Calculated properties

revPBE0 predicts that rhombohedral MnNiF6 (R-3) has a maximum local spin moment of 2.949 Bohr magnetons.
HSE06 gives trigonal MnBi2O6 (P-31m) (remark: not the ground state) a maximum local spin moment of 4.513 Bohr magnetons.
WC gives cubic LaFeF6 (Fm-3m) a maximum local spin moment of 4.086 Bohr magnetons.
r2SCAN predicts that tetragonal Rb2CrF4 (I4/mmm) (remark: doubtful: two programs disagree under PBEsol) has a maximum local spin moment of 3.346 Bohr magnetons.